Simulation summary

Ge4SeS3 (P-1), N on Se's site, an ordered alloy
functional: HSE06 hybrid DFT
remark: this charge state isn't settled
nearest-neighbor N-Ge distance (charge state +1): 1.88 Å
N off-site displacement, q = +1: 0.74 Å
nearest-neighbor N-Ge distance (charge state -1): 1.91 Å
N off-site displacement, q = -1: 0.51 Å